DFT results

SbAs (C2/m) was studied in r2SCAN+rVV10, where its electronic DOS at the Fermi energy equals 0.045 per eV per atom.
CeNiGa (P-62m) was studied in r2SCAN, where its electronic DOS at the Fermi energy equals 0.64 per eV per atom.
Sc2GeTe (P63/mmc) was studied in r2SCAN, where its electronic DOS at the Fermi energy equals 0.15 per eV per atom.
Within r2SCAN, NbRh6Sn (P4/mmm) is found to have an electronic DOS at the Fermi energy of 0.54 per eV per atom.
Within r2SCAN, Hf2RhAu6 (C2/m) is found to have an electronic DOS at the Fermi energy of 0.35 per eV per atom.
Within r2SCAN, CaPdCuAl (R3m) is found to have an electronic DOS at the Fermi energy of 0.48 per eV per atom.
ZrFeSi2 (Cmce) was studied in r2SCAN, where its electronic DOS at the Fermi energy equals 0.46 per eV per atom.
Rb2Pd2US4 (C2/m) was studied in r2SCAN, where its electronic DOS at the Fermi energy equals 0.22 per eV per atom.